Calculated properties

LiCuMn<sub>7</sub>Te<sub>12</sub> (P-3m1, no. 164) | r2SCAN | modulus of elasticity in shear: 14 GPa | E-modulus: 37 GPa
LiY<sub>2</sub>Mg<sub>2</sub>AlB<sub>12</sub> (Pnma, no. 62) | r2SCAN | modulus of elasticity in shear: 155 GPa | E-modulus: 355 GPa
Sc<sub>6</sub>ZrTe<sub>9</sub> (P-31m, no. 162) | PBEsol | modulus of elasticity in shear: 33 GPa | E-modulus: 82 GPa
SiAs<sub>2</sub>Te<sub>4</sub> (R-3m, no. 166) | r2SCAN+D4 | modulus of elasticity in shear: 28 GPa | E-modulus: 67 GPa